Simulation summary

Q: What does DFT (LDA) give for monolayer In$_2$S$_2$Se in the α-In$_2$Se$_3$ structure with atomic sequence S–In–S–In–Se from bottom to top (relative to the polar form with its fourfold metal at the bottom, AbCaB form (both metals sixfold, middle anion centred), on the polar lattice) (remark: not checked against measurements)?
A: The energy relative to the polar form is 55.55 meV per 5-atom cell.

Q: What does DFT (r2SCAN) give for an α-In2Se3-type monolayer of AlGaS2Se (S-Al-Se-Ga-S from the bottom) (the polar form is the one with its fourfold metal below, in a form with sixfold metals and the middle anion centred (AbCaB), on the polar form's lattice) (remark: not checked against measurements)?
A: The energy relative to the polar form is 98.69 meV per 5-atom cell.

Q: What does DFT (r2SCAN) give for monolayer Al$_2$Se$_2$Te in the α-In$_2$Se$_3$ structure with atomic sequence Se–Al–Se–Al–Te from bottom to top (also polar but AbBaC-stacked, relaxed at its own lattice parameter, the polar form meaning the one with its fourfold metal underneath) (remark: not checked against measurements)?
A: The energy relative to the polar form is 7.24 meV per 5-atom cell.

Q: What does DFT (PBEsol) give for monolayer Ga$_2$SeTe$_2$ in the α-In$_2$Se$_3$ structure with atomic sequence Te–Ga–Se–Ga–Te from bottom to top (in a form with both metals fourfold, on the polar form's lattice) (remark: not checked against measurements; the gap closes away from the polar form, so it's sensitive to the k-mesh)?
A: The energy relative to the polar form is -22.47 meV per 5-atom cell.